Simulation summary

Calculations on a sheet of 1T-TiSe2 (space group P-3m1) (1 layer) with PET-MAD-S 1.6 (machine-learned potential) (remark: doubtful: it includes the strain energy of another functional's geometry) yield a ΔHf of -1.27 eV/atom.
Calculations on the V(S)⁰ defect (site 1 of 2) in trigonal ordered GaTe0.25Se0.5S0.25 (space group P3m1) (48-atom cell, chemical potentials of the pure elements) with PET-OMAD-S+D3(BJ) (machine-learned potential) yield a defect formation enthalpy ΔHf of 3.50 eV.